Simulation summary

crystal & symmetry & system & theory & remark & result \\
\hline
PbO & Pmn21 & - & rev-vdW-DF2 & doubtful & effective mass of electrons 0.28 mₑ \\
TiO2(B) & C2/m & +3% biaxial strain in the (001) plane & DFT-LDA & - & largest Ti–ligand distance in the first coordination shell 2.133 Å; ε$_⊥$ (normal to the (001) plane) -2.031 % \\
Pb2SnSeTe2 & Cm & - & DFT (r2SCAN) & - & enthalpy of formation -0.46 eV per atom \\
Ti$_3$MoCo$_2$ & Fmm2 & - & EAM (force field) & doubtful: it relaxed to a cell whose proportions differ from the given one's by over 8% & atomic volume 15.2 Å³ per atom \\